alpha-quartz O2Si (P3_221, No. 154), interstitial O neighboring a S-for-O substitution (O(i)–S(O)), charge state 0
functional: r²SCAN
O Bader charge (one atom, 1.7 Å from the defect center): -1.34 e
Si Bader charge (one atom, 2.1 Å from the defect center): 3.12 e
Si Bader charge (one atom, 2.7 Å from the defect center): 3.21 e
O Bader charge (one atom, 2.8 Å from the defect center): -1.61 e
O Bader charge (one atom, 2.9 Å from the defect center): -1.62 e
2-atom average of the O net atomic charge (Bader) at 3.0 Å from the defect center: -1.62 e

amorphous Al2O3 surface at a coverage of 7.2 OH per nm², surface O atom (bonded to H and 2 Al; donating an H bond to O; 2.5 Å below the adsorbate-free surface's top heavy atom) beside intact adsorbed SiCl4, adsorbed at an areal density of 0.90/nm²
functional: r2SCAN on r2SCAN+rVV10 geometries
remark: one small patch, and a learned potential made the glass; the surface is metastable, as it has a lower form; a bond of the surface opens
Bader charge on O in the ground state: -1.57 e
QTAIM charge of O in the presence of the core hole, including the hole's charge: -0.93 e

amorphous HfO2 with 6.7 OH per nm², surface O atom (bonded to 2 H and Hf; donating an H bond to O; 0.1 Å below the adsorbate-free surface's top heavy atom) beside reacted HCl (split into Cl (on Hf) and H (on O)), coverage 0.84 per nm²
functional: r2SCAN on r2SCAN+rVV10 geometries
remark: one small patch, and a learned potential made the glass; other products may be lower
Bader charge on O in the ground state: -1.34 e
QTAIM charge of O in the presence of the core hole, including the hole's charge: -0.97 e

gaseous nitrous oxide (N2O), O atom (bonded to N), molecule in isolation
functional: r2SCAN on r2SCAN+rVV10 geometries
Bader charge on O in the ground state: -0.34 e
QTAIM charge of O in the presence of the core hole, including the hole's charge: -0.16 e

baddeleyite (O2Zr), interstitial N atom (N(i)), charge state +3
functional: r²SCAN
O Bader charge (one atom, 4.2 Å from the defect center): -1.33 e
O Bader charge (one atom, 4.4 Å from the defect center): -1.32 e

clean (110) surface of molybdenum, O atom (in MoO2; bonded to Mo, and to 3 Mo of the surface) of the adsorbed product of the step MoO2Cl* → MoO2* + Cl* (earlier: MoO2Cl2 dissociates at its bond to Cl), adsorbed at an areal density of 0.89/nm²
functional: r2SCAN on r2SCAN+rVV10 geometries
remark: the product may have lower forms
Bader charge on O in the ground state: -1.16 e
QTAIM charge of O in the presence of the core hole, including the hole's charge: -0.79 e
extra electrons in the adsorbate's Bader volumes with the core hole relative to the ground state (overestimate of charge transfer): 0.74

InGaZnO4 (indium gallium zinc oxide) (P2/m, No. 10), Ti-for-Ga substitution (Ti(Ga)), net charge +1, row-wise ordering of Ga and Zn atoms
functional: r²SCAN
O Bader charge (one atom, 1.8 Å from the defect center): -1.22 e
3-atom average of the O net atomic charge (Bader) at 1.9 Å from the defect center: -1.26 e
O Bader charge (one atom, 2.2 Å from the defect center): -1.31 e
Ga Bader charge (one atom, 3.2 Å from the defect center): 1.91 e
6-atom average of the Zn net atomic charge (Bader) at 3.3 Å from the defect center: 1.33 e
2-atom average of the Ga net atomic charge (Bader) at 3.3 Å from the defect center: 1.93 e